First-principles data

Ag1 Cs2 F6 Y1 (Fm-3m) (ε_biax = +4.5% in the (110) plane) was studied in PET-MAD-S 1.6 (machine-learned potential), where its volume equals 20.5 Å³/atom.

Within PBEsol, HfZr3O8 (I-42m) is found to have a lattice constant a of 5.062 Å, a lattice constant c of 10.34 Å, a density of 7.272 g/cm³, a mean distance to the nearest neighbour of 2.072 Å, a shortest distance from O to its first shell of neighbours of 2.070 Å and a longest distance from O to its first shell of neighbours of 2.074 Å.